DFT results

## amorphous InGaZnO4 of low density (5.53 g/cm³), Ga atom (bonded to 4 O; 2.33 Å from the defect) at an O vacancy (charge +2; the missing O was bonded to 1 Ga and 2 Zn; nearest metals Zn at 2.3 Å, Ga at 2.3 Å, Ga at 3.0 Å, Zn at 3.2 Å and Ga at 3.8 Å)
r²SCAN results
remark: such values missed their lab check; a learned potential made the glass; includes a lasting rearrangement of the glass
C_Q (e²qQ/h) of ⁷¹Ga: 29.5 MHz
asymmetry parameter of the nuclear quadrupole interaction: 0.51

## AlN(10-10), with one NH2 on each top Al and one H on each top N, band of the antisymmetric C-H stretch of CH3 bonded to N (the higher in wavenumber of 2 such; 2 modes per cell) at the reacting site after the step N-H* + Hf(NEtMe)4 → N-Hf(NEtMe)3* + HNEtMe, 0.9 nm² cell
PBEsol results
remark: not checked against measurements; the product may have lower forms; rough, from few k-points
sum of the two in-plane components of the infrared intensity per cell: 24 km/mol

## wurtzite GaN co-doped with Sr (4.17% of cation sites) and Sn (4.17% of cation sites), zero external stress, random alloy modelled by one Ga$_{44}$Sr$_2$Sn$_2$N$_{48}$ SQS, no domain walls
HSE06 results
remark: the same calculation in r2SCAN+rVV10 missed its lab check
piezoelectric coefficient d$_{33}$: 3.2 pm/V
piezoelectric coefficient d$_{31}$: -1.6 pm/V
piezoelectric coefficient d$_{15}$: -3.5 pm/V
thin-film piezoelectric coefficient d33,f along c, substrate-clamped: 2.30 pm/V

## supported Rh_3 cluster on bare TiN(100), lowest-energy geometry found, no chemical reaction with the support
r²SCAN+rVV10 results
remark: this method missed its lab check
cluster binding energy per atom vs. separated adatoms on the surface (positive = bound): 0.49 eV
energy required to detach a single atom from the cluster onto the bare surface as an isolated adatom: 0.80 eV
formation energy per metal atom (reference: bulk metal): 1.54 eV
E$_{bind}$ per atom, free-atom reference (positive = stable): 4.25 eV

## a-TiO$_2$(101) (a = anatase), initially bare, with 7.8 O per nm² each replaced by 2 Cl, removal of one surface atom as TiCl4(g), 1.16 nm² slab cell
HSE06//r²SCAN+rVV10 results
remark: not checked against measurements; a rebuilt layer, which a real surface needn't reach; an upper bound
energy cost of removal at the easiest site found, with any ligands abstracted from the surface: 1.24 eV

## gaseous Ta(NtBu)(NMe2), name: (tert-butylimido)(dimethylamido)tantalum
r²SCAN-D4//ωB97X-D3(BJ) results
remark: not checked against measurements
ionization energy without geometry relaxation: 5.89 eV
IE_ad: 5.80 eV
EA_v: 0.43 eV
adiabatic electron affinity (AEA): 0.57 eV
anion vertical electron detachment energy (VEDE): 1.01 eV

## Si–O scission by 2 HF(aq) in the Si(OSiH$_3$)$_2$(OH)-OSiH$_3$ cluster representing SiO$_2$, associative route in 1 M pre-associated etchant with 3 extra explicit solvent waters
ωB97M-V/SMD//B3LYP-D4 results
remark: this method missed its lab check
relative electronic energy of the product complex (separated reactants set to zero): -47.5 kJ/mol

## Br in place of one Si atom 0.4 Å below the Si-terminated TaSi2(10-12) surface, Br relaxes off the site
r²SCAN+rVV10 on rescaled rev-vdW-DF2 geometries results
remark: the same calculation in rev-vdW-DF2 missed its lab check on pure metals
energy to replace one silicon atom with bromine, referred to gaseous HBr less half a molecule of H$_2$ and to solid silicon: -1.26 eV
segregation energy relative to the equivalent site 4.2 Å below the surface (negative if this site is favored): -4.91 eV